Calculated properties

formula  space group  method  remark  energy of mixing ΔE_mix (reference states: K₃VO₈ and Na₃VO₈, both in space group I4̄2m) [meV/atom]
KNa₂VO₈  I4̄2m, no. 121  GGA-PBEsol  doubtful: the cell and its end members may not have kept one structure  11.94
K2NaVO8  I-42m  LDA+U  doubtful: the cell and its end members may not have kept one structure  18.76